Task: estimate the RPBE result for Ir3Si (I4/mcm) (compare: mixture).
Answer: band gap in RPBE 0.00 eV